Computed values

We ran B3LYP on H4FeO2Cl2 (space group C2/m) (-1.5% uniaxial strain along [001]) and found that its maximum local spin moment is 3.634 μ_B.

We ran HISS on Ba4Fe (space group Pm-3m) and found that its minimum optical phonon frequency ω_min at the Γ point (imaginary modes negative) is 31.77 1/cm.

We ran DFT-PBEsol on Au₈In₂Sb (space group C2/m, No. 12) and found that its cell volume per atom is 19.4 Å³/atom.

When Ti₅Mo₄Al (space group P4/mmm, No. 123) is calculated with PET-OMat-S (machine-learned potential), the formation energy from the elements is -0.14 eV/atom.

When VPtAl (space group P6₃/mmc, No. 194) (ISPIN = 1) is calculated with DFT (LDA), the cell volume per atom is 13.8 Å³/atom.

We ran DFT-r2SCAN on MoRu₆ (space group C2/m, No. 12) and found that its DOS within ~0.2 eV of EF is 1.038 states/eV per atom.

When Li2MgCdF6 (space group P4/mmm) is calculated with r2SCAN+D3(BJ), the formation energy from the elements is -2.81 eV/atom.

We ran PBE0 on HfV₂WO₁₀ (space group P4, No. 75) (pressurized to 10 GPa) and found that its R at 589 nm is 15.14 %, its refractive index at 589 nm is 2.274, its optical constant k at λ = 589 nm is 0.000, its refractive index at 193 nm is 2.702 and its optical constant k at λ = 193 nm is 1.749.